Ga6AsSb5 in C2, #5, neutral Sb-on-Ga antisite (site 3 of 3), 36-atom cell, from the pure elements by PBEsol (remark: doubtful) → defect formation energy 1.60 eV
ordered Ca2AsBr0.25Cl0.25I0.5 in P2/m, #10 by HSE06 → density 3.472 g/cm³, mean distance to the nearest neighbour 3.001 Å, lattice constant a 7.539 Å, lattice constant b 4.353 Å, lattice constant c 14.64 Å, β of the conventional cell 99.88 °
YPTe in P2_1/m, #11 by PBEsol → calculated band gap 0.00 eV
ScIn2S4 in Imma, #74, neutral interstitial Cu atom, 28-atom cell by HSE06 → density of states within about 0.4 eV of the Fermi level 0.217 states/eV per atom
CaCu2Ga3 in P6/mmm, #191, neutral Cu vacancy defect, 36-atom cell by r2SCAN → mean outward shift of the defect site's first shell of neighbours -0.060 Å, largest shift of a host atom 0.071 Å
MnNi4Si4Ge2 in C2, #5 by HSE06 → net moment 0.41 μB per atom
Ce4Cu4O4TeS3 in I4mm, #107 by PBEsol → largest spin moment on one atom 0.877 μB, energy of mixing from CeCuOTe and CeCuOS in the P4/nmm structure 15.23 meV/atom
Mg2Ga in R32, (10-10) surface, 6.2 Å film by HSE06 → work function 3.53 eV
Mg2VI6 in P-31m by r2SCAN+D3(BJ) → volume 33.6 Å³ per atom
Zn3S2Se in P2_1, #4, Al at the Zn position (site 2 of 3), 1 in 12 by HSE06 → calculated widest gap near the Fermi level 2.674 eV, calculated gap between filled and empty levels 0.000 eV
Sr4YSe5 in I4/m, #87, S at the Se position (next to 4 Sr and 2 Y), 1 in 15 by MS-PBEl → density of states within about 0.4 eV of the Fermi level 0.264 states/eV per atom
ordered Cs0.5Li2.5Bi in P3m1, #156 by PBEsol → energy of formation -0.49 eV per atom
ZrTaC2 in P3m1, #156, neutral Zr vacancy defect (site 2 of 3), 36-atom cell by r2SCAN+SOC → density of states within about 0.4 eV of the Fermi level 0.262 states/eV per atom
Ti2VAu in P4_2/mmc, #131, Mn at the Ti position, 1 in 16 by r2SCAN+rVV10 → spin polarisation near the Fermi level 10.51 %, largest spin moment on one atom 3.244 μB
ordered Ba0.5Sr0.5O(11-20) surface in P-6m2, #187, 7.3 Å film by HSE06 → calculated smallest direct gap 1.748 eV
Hf3Ta2Ge3 in P6_3/mcm, #193, neutral interstitial Ne atom, 32-atom cell, from the pure elements by r2SCAN+D3(BJ)-ATM → defect formation energy 4.21 eV
La2Mo2C3 in C2/m, #12 by r2SCAN → density of states within about 0.2 eV of the Fermi level 0.387 states/eV per atom
Sr2BN2F in Pnma, #62, As at the N position (6-fold site), 1 in 16 by HSE06 → lattice constant a 9.920 Å, lattice constant b 3.964 Å, lattice constant c 10.43 Å, mean distance from the doped site to its nearest neighbour 1.878 Å, change in volume per atom 3.986 %
C15 ZrCo2, Hf at the Zr position, 1 in 8 by AM05 (remark: doubtful: it includes the strain energy of another functional's geometry) → substitution energy -0.15 eV
Ag2S3 in Fdd2, (100) surface, 15.0 Å film by mBEEF (remark: doubtful: it includes the strain energy of another functional's geometry) → surface energy 0.47 J/m²
Mg3Ga in Pmmn, #59, Al at the Ga position, 1 in 8 by r2SCAN+D3(BJ)-ATM → substitution energy 0.39 eV
HfAuAg(100) surface in P4/nmm, #129, 5.1 Å film by PBEsol → surface energy 1.79 J/m²
AsS2 in P2_1, #4, Pd at the S position (site 8 of 8), 1 in 16 by M06-2X → calculated widest gap near the Fermi level 3.775 eV, calculated gap between filled and empty levels 3.775 eV
In2SnO5 in Cmcm by LDA (remark: doubtful: it includes the strain energy of another functional's geometry) → energy of formation -1.94 eV per atom
Ir2Co3NiAl2 in Pmmm, #47 by r2SCAN → density of states within about 0.4 eV of the Fermi level 0.590 states/eV per atom, spin polarisation near the Fermi level -45.35 %, largest spin moment on one atom 1.875 μB
NpAsTe(100) surface in P4/nmm, #129, 10.1 Å film by PBEsol → work function 4.04 eV
TaVPt6 in P4/mmm, #123, neutral vanadium-on-Ta antisite, 32-atom cell by PBEsol → density of states within about 0.4 eV of the Fermi level 0.860 states/eV per atom, spin polarisation near the Fermi level 69.64 %, largest spin moment on one atom 1.811 μB
LaRuIn4 in Pmma by r2SCAN → volume 23.6 Å³ per atom
ordered Hg0.6Zn0.4Se0.4Te0.6 in Cm, #8, neutral Hg-on-Zn antisite (next to 2 Se and 2 Te), 30-atom cell, from the pure elements by vdW-DF-cx (remark: doubtful: it includes the strain energy of another functional's geometry) → defect formation energy 0.50 eV
NaBi2NbO6 in P2_1/c, #14 by MACE-MPA-0 (machine-learned potential) (remark: without LO-TO splitting) → top optical phonon 653 cm⁻¹
Ti4Ru5Sn in P4/mmm, (110) surface, 8.7 Å film by r2SCAN → surface energy 2.34 J/m²
Ca2Zn3In in Cm, #8 by PBEsol → energy of formation -0.34 eV per atom